DFT results

compound & system & method & remark & result \\
\hline
post-reaction complex of the abstraction B(CH$_{3}$)$_{3}$ + NH$_{2}$ → B(CH$_{2}$)(CH$_{3}$)$_{2}$ + NH$_{3}$ in the gas phase & doublet & PBE0-D3(BJ)//ωB97X-D3(BJ) & not checked against measurements & H − H(separated reactants) at 298 K -92.0 kJ/mol \\
Si3≡Si• dangling bond near the HfSiO$_{4}$/Si(001) interface & 0.6 Å into the Si from interface 1, the upper (001) face of Si against HfSiO4, total charge -1, reaction: Si-H + H in a bond of the channel → bare Si + H2 & DFT-HSE06 & one path at one site in one model; the bonds that change differ from those named; an end point may not be fully relaxed; this method missed its lab check & energy barrier from the initial state to the transition state 0.92 eV; back-reaction barrier, E$_{b}$,rev 0.91 eV; energy difference between final and initial states, E$_{f}$ − E$_{i}$ 0.02 eV \\
pristine Ru(0001) slab & band of the antisymmetric C-H stretch of CH3 bonded to C (6 modes per cell) at the reacting site after the step SiH3(NiPr2) → SiH3* + NiPr2*, 1.0 nm² cell & r2SCAN+rVV10 & such values missed their lab check in r2SCAN+rVV10; the product may have lower forms & ω$_{harm}$ (lowest mode of the band) 3086 cm^-1; harmonic vibrational frequency of the band's highest mode 3129 cm^-1 \\
dissociation of Co(cyclo[CCHCHCHCH])(CO)$_{2}$* into Co(CO)$_{2}$* and cyclo[CCHCHCHCH]* on Al/Co-terminated CoAl(110) & - & harmonic transition-state theory on rev-vdW-DF2 & this method missed its lab check on barriers; a ligand is bound by another atom than usual; no saddle, and the path may rise further & log10 of the reverse rate constant in s⁻¹ at 300 °C, per site at unit coverages 6.3 \\